| compound | symmetry | system | functional | remark | result |
|---|---|---|---|---|---|
| Hf₂TiPd₂Ni₂Sb₄ | P1 | Ag-on-Ni substitution (AgNi) (site 1 of 2), 1 in 6 | r2SCAN-L | doubtful: it includes the strain energy of another functional's geometry | substitutional energy 1.54 eV |
| MgPt2In | - | (100) film, about 8 Å thick ({110} on the underlying tetragonal axes), with Sn for the outermost In | HSE | doubtful | work function Φ 4.21 eV |